[r2SCAN meta-GGA] V_O–N complex near the a-HfO₂/a-In₂O₃ interface, a-In₂O₃ side of interface 1, d = 2.4 Å (remark: one site in one model; one charge is only metastable; the glass itself may hold the carrier; includes a wider rearrangement of the stack; the same calculation in HSE06 missed its lab check): E(+4/+3) − E_V, with E_V of amorphous In₂O₃ = 1.43 eV, E(+2/+1) − E_V, with E_V of amorphous In₂O₃ = 1.36 eV, E(+2/-1) − E_V, with E_V of amorphous In₂O₃ = 1.27 eV, E(+1/0) − E_V, with E_V of amorphous In₂O₃ = 1.23 eV, E(0/-1) − E_V, with E_V of amorphous In₂O₃ = 1.20 eV
[r2SCAN-D4//ωB97X-D3(BJ)] gas-phase dissociative ionization e⁻ + GaMe(OEt) → GaMe⁺ + OEt + 2 e⁻ (remark: not checked against measurements; a structure keeps a stray imaginary mode): thermochemical threshold E_th(0 K) = 10.06 eV
[rev-vdW-DF2] dissociation of adsorbed Al(CH₃)₂ClF into Al(CH₃)₂Cl* and F* on Al-terminated Al₃Ti(110): Al-F bond length in the transition state (breaking bond) = 2.37 Å, abs(ν_imag) at the TS, rigid slab = 166 cm-1, q_ads(TS), net Bader charge = -1.13 e, ZPE difference between transition state and initial state = -0.04 eV
[r2SCAN on r2SCAN+rVV10 geometries] bare NiAl (110) substrate, surface Ni atom (bonded to 6 Al and 4 Ni, and to Cl of the adsorbate; 0.1 Å below the adsorbate-free surface's top heavy atom; one of 4 alike) beside reacted PCl3 (split into P (on Al and Ni) and 3 × Cl (on Al and Ni)), surface coverage 1.08 nm⁻² (remark: other products may be lower): Q_Bader of Ni (ground state) = -1.36 e, atoms-in-molecules (AIM) charge on Ni with the core vacancy present and its charge counted = -0.61 e, range (max − min) of Ni 2p3/2 shifts over like atoms in the initial-state approximation = 0.14 eV
[r2SCAN ΔSCF on r2SCAN+rVV10 geometries] bare α-Al2O3(0001), C atom (bonded to 3 H and C; C-C 1.52 Å; one of 3 alike) of intact adsorbed W(NtBu)2(NMe2)2, coverage 0.73 per nm² (remark: its lab check passed, but had no case like this): C 1s binding energy (referenced to the vacuum level of the adsorbate-free surface, calibrated to one measured line) = 290.15 eV
[r2SCAN + T-matrix and Boltzmann transport] beta-trisilicon tetranitride (space group P6₃/m), Zn incorporated on the Si sublattice (Zn_Si), defects of charge -2 at 1 × 10²⁰ cm⁻³, no scattering by free electrons or holes (remark: this method missed its lab check on dopants that give free carriers; the defect's scattering is probably a little low; may not be converged in the phonon mesh; this method makes the pure crystal's conductivity far too high): phonon thermal conductivity normal to the c-axis at room temperature = 62.5 W/(m K), lattice thermal conductivity along the c axis at room temperature = 109 W/(m K)
[r2SCAN+rVV10] 2×1-reconstructed Si(001) with unrebonded SB steps, otherwise H-terminated, reaction SiCl2(g) → SiCl2* (addition to dangling bonds; the Si atom bridges the two sites) at two neighbouring atoms of a step's edge (bare Si and bare Si), lateral cell area of 4.73 nm²: newly formed Si–Si bond length in the product (shorter of two) = 2.46 Å, maximum length of the two newly formed Si-Si bonds in the product state = 2.46 Å
[optB88-vdW//rev-vdW-DF2] reaction Rh(acac)(cod)(g) + 3/4 CH3CH2OH(g) → Rh(s) + 7/4 CH2CO(g) + 5 C2H4(g) + CO(g), acac: acetylacetonate, cod: 1,5-cyclooctadiene (remark: this method missed its lab check, putting depositions too far uphill): electronic energy of reaction = 6.25 eV, reaction free energy at 200 °C with each gas at 1 bar = 0.62 eV, reaction free energy at 300 °C with each gas at 1 bar = -0.42 eV, reaction free energy at 400 °C with each gas at 1 bar = -1.45 eV
[scalar-relativistic PBE0] an isolated pair of neutral Li and Ru atoms, lowest electronic state found, relative to the separate atoms (remark: not checked against measurements): E_int at R = 0.8 Å = 61.12 eV, E_int at R = 0.9 Å = 37.25 eV, E_int at R = 1 Å = 22.61 eV, E_int at R = 1.1 Å = 13.76 eV, E_int at R = 1.2 Å = 8.494 eV, E_int at R = 1.3 Å = 5.396 eV
[rev-vdW-DF2] clean Cu(111) single-crystal surface, ordered monolayer of the phosphonic acid C6H7O3P (R-PO(OH)2 → RPO3* + H2, R = phenyl) (remark: this kind of calculation missed its lab check; at one density or more, includes a rearrangement of the surface; at one density or more, without spin, though the layer may be magnetic): grafting density σ with minimum energy per molecule (σ = 3.64, 4.55 or 5.21) = 4.55 molecules/nm²
[rev-vdW-DF2] α-cristobalite SiO₂(101) slab bearing 4.9 single silanols (≡Si-OH) per square nanometer of surface, band of the bend of CH bonded to two C and Hf (the 4th highest in wavenumber of 5 such; 6 modes per cell) at the reacting site after the step O-H* + Hf(MeCp)2Me(OMe) → O-Hf(MeCp)2(OMe)* + CH4, A_cell = 1.6 nm² (remark: not checked against measurements; the product may have lower forms): infrared intensity per cell for polarization perpendicular to the surface = 34 km/mol
[r2SCAN meta-GGA] amorphous In-Ga-O with In:Ga = 3:1, In atom (with a share of the trapped electrons; neighbours O at 2.06, 2.16, 2.27 and 2.47 Å; nearest metal In at 2.80 Å; 3.88 Å from the defect) at interstitial H (charge -1; as a hydroxyl; nearest metals In at 2.7 Å, In at 2.7 Å, In at 2.7 Å, In at 2.8 Å and In at 2.9 Å) (remark: such values missed their lab check, which had only other elements; a learned potential made the glass; it may ionize in a larger cell; metals trap two of the electrons, and in HSE06 such forms are almost never as stable as charge +1): ¹¹⁵In quadrupolar coupling constant C_Q = -358 MHz, asymmetry parameter η of the electric field gradient tensor = 0.83
[r2SCAN+rVV10] unsupported w-ZnO(0001) film (P6_3mc, 6 cation layers), (2×2) surface cell, NH₂⁻ on the positive face and H⁺ on the negative face, 2 of each added per 36 Å² (remark: not checked against measurements): surface stress along the 6.46 Å cell edge (tensile positive) = 2.09 N/m, surface stress in the in-plane direction orthogonal to the 6.46 Å edge of the surface cell (positive values tensile) = 0.09 N/m, magnitude of the surface stress f_xy (x along the 6.46 Å cell edge) = 0.01 N/m
[DFT (PBEsol)] cubic trimolybdenum silicide (space group Pm3̄n), Mo lattice sites left vacant at random, Mo-site fraction 4%, overall site fraction 3.1/100: density = 8.97 g/cm^3, relative volume difference from the pristine crystal with the same number of sites (uncertain by 0.5 percentage points or more) = -1.3 %
[r2SCAN+rVV10] initially bare monoclinic ZrO2(-111), after adsorbing 10.5 HCl per nm², 1.33 nm² cell (remark: a rebuilt layer, which a real surface needn't reach): Bader charge state (average net charge) of newly added H attached to 1 O = 0.65 e, average H–O bond length of added H bonded to 1 O = 1.004 Å
[ωB97X-D3(BJ)] gaseous [AlI3]2, name: aluminium triiodide dimer: Hirshfeld atomic charge of each Al = 0.24 e, minimum Hirshfeld charge on a single I atom = -0.15 e, most positive iodine Hirshfeld atomic charge = 0.05 e
[HISS] monoclinic hafnium dioxide, N in an interstitial position (Nᵢ), net magnetization 0 μB (q = -1), 1 μB (q = -2) (remark: a lower electronic state was found; one charge is never the lowest (negative U); such values missed their lab check): structural relaxation energy of the q = -1 state from the atomic positions of the q = -2 state = 3.36 eV
[RPBE//r2SCAN+rVV10] Si₀.₅Ge₀.₅(100)-(2×1):H surface (one H on each dimer atom) with 1.6 O per nm² then adsorbed, removal of one surface atom as SiH(g), A = 1.23 nm² per surface cell (remark: not checked against measurements; a rebuilt layer, which a real surface needn't reach; an upper bound; one random arrangement of the alloy): lowest removal energy found among the sites, with any ligands supplied by the surface = 4.71 eV
[r2SCAN with HSE06 band edges] ZnInGaO4 (space group R3m), Ba on Zn's site, in the growth that favours it most, with chemical potentials relative to the elements of -5.24 eV for Ba and -2.18 eV for Zn (remark: not checked against measurements): E_f(q = +2, E_F = E_VBM) = 2.67 eV, E_f(q = 0, E_F = E_VBM) = 2.54 eV, midgap formation energy = 2.54 eV
[B2GP-PLYP-D3(BJ)//ωB97X-D3(BJ)] gaseous CF3CHF, name: 1,2,2,2-tetrafluoroethyl radical (remark: not checked against measurements): vertical ionization energy = 10.37 eV, EA_vert = 0.57 eV, VDE of the anion = 2.29 eV
[r2SCAN+rVV10] bare Ru(0001), full inhibitor layer of hexamethyldisilazane (bound by SiMe3(NHSiMe3) → Si2C6H18N* + ½ H2), 1.57 nm² cell, 1.9 molecules per nm²: maximum opening diameter after the weakest-bound molecule is lost = 4.9 Å, fractional coverage based on van der Waals radii = 0.91, D_max of the openings in the layer = 1.9 Å, average elevation of the molecules' outermost atoms above the surface = 6.5 Å
[ωB97X-D3(BJ)] gaseous Si(NMe2)(OH), name: (dimethylamido)(hydroxo)silicon: r(Si-N) = 1.707 Å, r(Si-O) = 1.673 Å, θ_N-Si-O = 100 deg
[r2SCAN + a Boltzmann size-effect model] orthorhombic rhodium monosilicide (space group Pnma), no grain boundaries, completely diffuse surface scattering, orientation average (remark: not checked against measurements; its bulk resistivity comes from a calculation that missed its lab check): electrical resistivity at T = 295 K for a square cross-section interconnect line with 5 nm width = 241 uOhm cm, electrical resistivity at T = 295 K for a square cross-section interconnect line with 10 nm width = 175 uOhm cm, electrical resistivity at T = 295 K for a square cross-section interconnect line with 20 nm width = 142 uOhm cm, electrical resistivity at T = 295 K for a square cross-section interconnect line with 50 nm width = 124 uOhm cm
[PBEsol ΔSCF on r2SCAN+rVV10 geometries] bare RuAl(110), C atom (in CH3; bonded to 3 H, and to 2 Ru of the surface) of reacted SiMe3Cl (split into C2H6Si (on Ru), CH3 (on Ru) and Cl (on Al and Ru)), coverage 1.00 per nm² (remark: not checked against measurements; other products may be lower): chemical shift of the carbon 1s binding energy relative to C with 3 H and one Si as neighbours in chlorotrimethylsilane vapour, with the surface's pre-adsorption work function added = -1.43 eV